Q: What does PBEsol give for the band of the Si-N stretch of NH bonded to Hf and Si (2 modes per cell) at the reacting site after the step N-H* + Hf(NEtMe)4 → N-Hf(NEtMe)3* + HNEtMe on β-Si3N4(0001) functionalized with NH2 at 6.0/nm² and NH at 6.0/nm² (1.5 nm² surface cell) (remark: the product may have lower forms)?
A: The average bond length for the stretching mode is 1.715 Å.